bare InAs(110), etch step HCl(g) → Cl (on 1 In) + H (on 1 As) (HCl splitting its H-Cl bond, starting over In and As), 1.57 nm² cell | r2SCAN+rVV10 (remark: charges from the smooth valence density) | total Bader charge of the gas-derived atoms at the transition state: -0.21 e | net Bader charge on the atoms originating from the gas, with the products adsorbed: -0.83 e
monolayer h-BN, reaction ZnEt2 → ZnEt* + Et* (dissociative adsorption), in-plane supercell area of 1.35 nm² | r2SCAN+rVV10 (remark: charges from the smooth valence density) | total Bader charge of the atoms that came from the gas, at the transition state: 0.09 e | net Bader charge on the gas-derived atoms with the products adsorbed: -0.02 e